Calculated properties

Within r2SCAN+SOC, ζ-V₄C₃ is found to have a ΔE_f of -0.63 eV/atom. tetragonal ZrTi₂Mo (No. 123) was studied in r²SCAN, where its ΔE_f equals -0.02 eV/atom. Within r2SCAN+rVV10, C16H11IO (P1) is found to have a ΔE_f of -0.07 eV/atom. Within MS2, tetragonal MoNi₂Ga (No. 123) is found to have a ΔE_f of -0.20 eV/atom. Within PET-OMat-S (machine-learned potential), Na2H2Te (C2/c) is found to have a ΔE_f of -0.56 eV/atom. tetragonal Ti₅Mo₄Ni (No. 123) was studied in HSE, where its ΔE_f equals -0.06 eV/atom. Within AM05, CsH3Cd2S2O10 (C2/m) is found to have a ΔE_f of -1.38 eV/atom. V3MoAl2C2 (P3m1) was studied in DFT-LDA (remark: doubtful: it includes the strain energy of another functional's geometry), where its ΔE_f equals -0.48 eV/atom. tetragonal Hf₂InGe (No. 123) was studied in GGA-PBEsol, where its ΔE_f equals -0.36 eV/atom. tetragonal VPt₇Ge₂ (No. 139) was studied in MS-B86bl (remark: doubtful: it includes the strain energy of another functional's geometry), where its ΔE_f equals -0.49 eV/atom. Within LAK, CaB2S4 (Cccm) is found to have a ΔE_f of -1.09 eV/atom. Within rVV10, rhombohedral CAl₄Br₆O (No. 160) is found to have a ΔE_f of -0.90 eV/atom.